formula	symmetry	method	result
Ca2P2Se6	#14	AMSET without the carriers' screening of phonons (r²SCAN's bands fitted to HSE06's, with spin-orbit coupling)	share of polar phonons in the pure crystal's scattering of holes at 900 K 96 %; ratio of the best axis's peak power factor with holes at 900 K by AMSET to the worst axis's at that doping 3.0; peak power factor with holes at 900 K by AMSET along the best axis 4.2 μW/(cm K²); conductivity with 10¹⁹ holes per cm³ at 900 K by AMSET 1 S/cm; mobility with 10¹⁹ holes per cm³ at 900 K by AMSET 1 cm²/(V s)
MgTi3Co4	#229	r²SCAN	largest atomic moment 1.17 μB; magnetisation 0.22 T; size of the spin polarisation at Fermi level 78 %; lead of parallel spins over the best other order 42 meV per magnetic atom
Ti3SnO	#221	r²SCAN+rVV10	largest atomic moment 0.62 μB; magnetisation 0.52 T; size of the spin polarisation at Fermi level 11 %; lead of parallel spins over the best other order 10 meV per magnetic atom
MnNi5	#65	r²SCAN	volume 11 Å³/atom